Computed values

r2SCAN+rVV10 run on Ag(111)/LaScO3(010) stack finished: interfacial separation = 2.09 Å
r2SCAN+rVV10 with HSE06 band edges run on P42/mnm MnO2(100) on R3m CsGeI3(11-20) finished: valence-band edge of MnO2 above that of CsGeI3 = -2.01 eV, conduction-band edge of MnO2 above that of CsGeI3 = -1.30 eV